## the reaction Hf(NH2)CpCl3* + H* → Hf(NH2)CpCl2* + HCl* on Hf/N-terminated HfN(100)
rev-vdW-DF2 results
remark: a reactant or product has no intact minimum
dTS(Hf-Cl), breaking bond: 2.58 Å
dTS(Cl-H), forming bond: 1.83 Å
rigid-slab imaginary frequency at the first-order saddle point, given as a positive number: 542 1/cm
Q_ads^TS (Bader, net): -1.05 e
ZPE difference between transition state and initial state: -0.12 eV